DFT results

Q: What does LDA give for rhombohedral LaAlO3 in R-3c (+0.8% uniaxial strain along [1-100])?
A: The E(ε) − E(0) is 0.421 meV per atom and the stress along the uniaxial loading direction (positive for tension) is 2.195 GPa.

Task: estimate the PET-OMat-S (machine-learned potential) result for PtNi₂ in I4/mmm, no. 139 (-1.6% [110] uniaxial strain).
Answer: cell volume per atom 12.5 Å³/atom

Task: estimate the MACE-MPA-0 (machine-learned potential) result for ScGeSbTe₄ in Cmme, no. 67 (biaxially strained by +0.8% in the (001) plane).
Answer: E(ε) − E(0) 0.854 meV per atom and average in-plane normal stress (+ tensile, − compressive) 0.551 GPa

Task: estimate the r²SCAN result for Ga2Al2PAs3 in P-4m2 (-0.5% biaxial strain in the (001) plane) (remark: without LO-TO splitting).
Answer: highest optical phonon frequency at Γ 431 cm-1